DFT results

crystal & system & functional & remark & log10 of the uptake selectivity for Mo(110) over TiO2 (ratio of rates) at 250 °C & log10 of the uptake selectivity for Mo(110) over TiO2 (ratio of rates) at 400 °C \\
\hline
bare Mo(110) versus amorphous TiO2 with 4.1 OH per nm² & initial uptake of MoO2Cl2 after the inhibitor butanal (100 Pa; a full layer wherever it stays), precursor at 10 Pa & transition-state theory on rev-vdW-DF2//r2SCAN+rVV10 (no better than guessing on published processes) & this method missed its lab check on sticking probabilities; first steps on ideal surfaces, not a film's selectivity; one patch of a glass that a learned potential made; this approach missed its lab check on selectivity; uptake on Mo(110) is rough; uptake on TiO2 is rough & -13.5 & -11.2 \\